Simulation summary

Compound & Space group & System & Theory & Lowest zone-center optical phonon frequency (negative if imaginary) [cm⁻¹] \\
\hline
Mn2FeCo & Pmm2 & - & PET-OMat-S (machine-learned potential) & 153.0 \\
hexagonal diamond Sn & - & - & GFN1-xTB (tight binding) & 22.06 \\
tetragonal WSi2 & #139 & -1% uniaxial deformation along [001] & PET-OMat-S (machine-learned potential) & 255.6 \\
L12 Rh3V & - & - & PBEsol & 134.0 \\
GeS & - & two-dimensional structure & PBE & 86.91 \\
WInO3 & #221 & -0.75% uniaxial deformation along [001] & PET-OMat-S (machine-learned potential) & 82.24 \\
B1 ScS & - & +1% equibiaxial strain in (001) & WC & 303.6 \\
Sc2SeTe2 & #160 & - & LDA & 60.32 \\
Pd2SeTe & #187 & +2% equibiaxial strain in (0001) & PET-MAD-S 1.6 (machine-learned potential) & 55.62 \\
CrWO6 & #6 & - & PBE+D3(BJ) & 49.85 \\
HgCdSSe & #160 & at 2 GPa & PET-MAD-S 1.6 (machine-learned potential) & 19.36 \\
TaNbP2 & Imm2 & +2% biaxial strain in the (100) plane & PET-OMat-S+D3(BJ) (machine-learned potential) & 159.3 \\
NbTaCs2O6 & #123 & - & r2SCAN & -377.4 \\
V3WO8 & #12 & - & MACE-MPA-0 (machine-learned potential) & -314.9 \\
Al2LaGe2 & #164 & +1.5% equibiaxial strain in (0001) & r2SCAN & 99.79 \\
CdHg2SeTe2 & P3m1 & - & PBE & 20.84 \\